DFT results

the formation of [VOF₄(H₂O)]⁻ and H₂O from [VOF₃(OH)(H₂O)]⁻ and HF in aqueous media was studied in ωB97M-V/SMD//B3LYP-D4 with 12 explicit outer waters (remark: not checked against measurements, and ωB97M-V/SMD's mean absolute error on binding constants is 1.8 log units), where its log K at 25 °C equals 4.1 and its ΔG° of reaction at 25 °C equals -23.2 kJ/mol.
Nitrogen at an interstitial site in 4H-silicon carbide (4H polytype, charge 0, spin 1/2, about Cs symmetry, nucleus: Si with 4 C at 1.79 to 1.88 Å, 1.79 Å from the atom with the most spin, mean of 2 alike) was studied in HSE06 (remark: the isotropic part lacks core polarization), where its isotropic hyperfine constant a(²⁹Si) equals 35.3 MHz and its silicon-29 dipolar hyperfine coupling constant (A∥ − A_iso)/2 equals 0.96 MHz.